1. Nb2WAlC2 [P63mc]: N12 average volume per atom 13 Å^3/atom
2. Mg3Hg3Se4Te2 [P3m1]: r2SCAN+rVV10 average volume per atom 30 Å^3/atom
3. tetragonal As1 Ga1 In1 P1 [P-4m2], -1.5% uniaxial strain along [001]: r²SCAN average volume per atom 24 Å^3/atom
4. Li2Mg2InGaO6 [C2]: SevenNet-l3i5 (machine-learned potential) average volume per atom 10 Å^3/atom
5. hexagonal Ag2 Cs2 Se1 Te1 [P-6m2]: r²SCAN average volume per atom 35 Å^3/atom
6. CuAl5 [P2/m]: EAM (force field) average volume per atom 16 Å^3/atom
7. orthorhombic Cu2 Ge1 S1 Se2 [Cmc2_1]: HSE average volume per atom 21 Å^3/atom
8. orthorhombic potassium lithium antimonide (KLi2Sb) [Pmmn]: GGA-PBEsol average volume per atom 27 Å^3/atom
9. cubic Mg-Ag-Sn compound MgAg4Sn [F-43m]: MACE-MPA-0 (machine-learned potential) average volume per atom 21 Å^3/atom
10. NbPd3Zn2 [P4/mmm]: r2SCAN+D3(BJ) average volume per atom 14 Å^3/atom
11. W2N [P63/mmc]: OFR2 average volume per atom 12 Å^3/atom
12. rhombohedral palladium germanide (Pd5Ge) [R32]: r2SCAN+SOC average volume per atom 15 Å^3/atom
13. rhombohedral Hg1 Pb3 Se2 Te2 [R3m]: HSE average volume per atom 31 Å^3/atom
14. SrPtSi2 [R-3m]: HISS average volume per atom 21 Å^3/atom
15. hexagonal C1 Ge1 Si2 [P6_3mc]: LAK average volume per atom 16 Å^3/atom
16. CuSnS3 [R-3]: HSE06+D3(BJ) average volume per atom 20 Å^3/atom